{"compound": "RuRhPt2Co2Al6", "space_group": "I4mm", "method": "SevenNet-0 (machine-learned potential)", "mean atomic volume [Å³/atom]": 13.3}
{"compound": "Al6Ca4O13", "space_group": "I-43m, #217", "system": "C replacing Al (C_Al), 1-in-12 replacement", "method": "r²SCAN", "substitutional energy [eV]": 7.93}
{"compound": "RbCaVCl6", "space_group": "P312", "system": "neutral V interstitial, 27-atom cell, from the pure elements", "method": "MACE-MPA-0+D3(BJ) (machine-learned potential)", "ΔE_f [eV]": 0.04}
{"compound": "NaO4I(001) slab", "space_group": "C2/c, #15", "system": "5.9 Å thick film", "method": "revTPSS", "valence band maximum below the vacuum level [eV]": 8.29}
{"compound": "PbLi2GeCl6", "space_group": "R3, #146", "system": "Ga replacing Ge (Ga_Ge), 1-in-4 replacement", "method": "HSE", "calculated highest occupied to lowest unoccupied eigenvalue gap [eV]": 1.651, "total spin moment m_s of the cell [μB]": 1, "maximum local spin moment [μB]": 0.436}
{"compound": "TiZr2Si2", "space_group": "P4/mbm, #127", "method": "r²SCAN", "unit cell dimension a [angstrom]": 6.865, "lattice constant c [angstrom]": 3.752}
{"compound": "BiScS2", "space_group": "C2/c, #15", "method": "r²SCAN", "unit cell dimension a [angstrom]": 16.94, "cell length b [angstrom]": 3.684, "lattice constant c [angstrom]": 6.394, "theoretical density [g/cm3]": 5.335, "mean nearest-neighbour distance [angstrom]": 2.611, "conventional-cell β [°]": 97.19}
{"compound": "Zn3Ni2Zr", "space_group": "P6/mmm, #191", "system": "neutral vacancy on the Zr sublattice (V_Zr), 36-atom simulation cell", "method": "DFT-LDA", "density of electronic states g(E) within roughly 0.4 eV on either side of the Fermi level [states/eV per atom]": 0.639}
{"compound": "Mo2Ta4ZrHfC6", "space_group": "Pm, #6", "method": "r²SCAN", "theoretical density [g/cm3]": 11.99, "mean nearest-neighbour distance [angstrom]": 2.197, "unit cell dimension a [angstrom]": 5.414, "cell length b [angstrom]": 3.127, "lattice constant c [angstrom]": 10.44, "conventional-cell β [°]": 99.94}
{"compound": "TlKSe3", "space_group": "Cmc21, #36", "method": "TASK", "conduction-band effective mass [m₀]": 0.35}
{"compound": "RuMoNb2", "space_group": "Fm-3m, #225", "system": "W replacing Mo (W_Mo), 1-in-8 replacement", "method": "MACE-MPA-0 (machine-learned potential)", "substitutional energy [eV]": 0.34}
{"compound": "Ni4Ti3As4", "space_group": "I-42m, #121", "system": "neutral interstitial He atom (He_i), 33-atom simulation cell", "method": "r²SCAN+rVV10", "calculated max. energy gap near E_F [eV]": 0.921, "calculated highest occupied to lowest unoccupied eigenvalue gap [eV]": 0.921}